Calculated properties

Within r²SCAN, monoclinic IrO2F [Cc, monoclinic] (300 K) is found to have a wavenumber below which modes carry 50% of the heat in a polycrystal with 100 nm grains of 87 cm⁻¹ and a wavenumber below which modes carry 90% of the heat in a polycrystal with 100 nm grains of 175 cm⁻¹.
Within r²SCAN, Ca2GaGeN [P21/m] (at 300 K) is found to have a lattice contribution to the thermal conductivity along a within one grain of size 100 nm of 2.4 W/(m K), a κL along b in a single 100 nm grain of 3.2 W/(m K) and an intragranular κ_lat along the c axis (grain size 100 nm) of 1.3 W/(m K).
Within r²SCAN, monoclinic Sr2SeO4F2 [C2/c, monoclinic] (300 K) is found to have a median mean free path Λ of thermal energy carriers of 6.9 nm, a v_median of heat-carrying phonons of 2.2 km/s and a median lifetime of heat-carrying phonons of 3.0 ps.
rhombohedral AuCoS2 [R-3m, rhombohedral] was studied in r2SCAN+SOC (remark: The undoped crystal's own electrons and holes change the coefficient by 10 μV/K or more up to 10¹⁹ per cm³ at 600 K and up to 10²⁰ at 900 K, and the second set's often at heavier doping and lower temperature too. Those values, of which some even have their sign reversed, hang on the gap, and on giving electrons and holes the same relaxation time. r2SCAN usually makes a gap too narrow. HSE06 gives these bands a gap of 1.19 eV), where its S_undoped(300 K) equals -301 μV K⁻¹, its S_undoped(600 K) equals -213 μV K⁻¹ and its S_undoped(900 K) equals -176 μV K⁻¹.